OH-terminated amorphous SiO$_{2}$ (4.1 OH/nm²), reaction O-H* + O-Ru(C5H5)* → (O)2Ru* + CpH (later ligand exchange; following O-H* + RuCp2 → O-Ru(C5H5)* + CpH; the grafted Ru is bonded to one O and one OH of the surface), 1.45 nm² slab cell | transition-state theory on RPBE//r2SCAN+rVV10 (remark: r2SCAN+rVV10 missed its lab check on barriers; a spin crossing wasn't calculated; may be largely strain; one patch of a glass that a learned potential made; the products lie above the transition state) | log10 of the rate constant of crossing the barrier in s⁻¹ (100 °C) -2.4 | log10 of the rate constant of crossing the barrier in s⁻¹ (200 °C) 0.8 | log10 of the rate constant of crossing the barrier in s⁻¹ (300 °C) 2.9 | log10 of the rate constant of crossing the barrier in s⁻¹ (400 °C) 4.4
otherwise H-terminated Si(001)-(2×1), reaction Si2H5* + H* → SiH2* + SiH4(g) (elimination from an adsorbed fragment; the group's SiH3 leaves with the other site's H) at neighbouring atoms of two dimers in one row (Ge-Si2H5 and Ge-H), 2.36 nm² slab cell | transition-state theory on RPBE//r2SCAN+rVV10 (remark: not checked against measurements) | log10 of the rate constant of crossing the barrier in s⁻¹ (400 °C) -3.8 | log10 of the rate constant of crossing the barrier in s⁻¹ (600 °C) 0.2 | log10 of the rate constant of crossing the barrier in s⁻¹ (800 °C) 2.8 | log10 of the rate constant of crossing the barrier in s⁻¹ (1000 °C) 4.5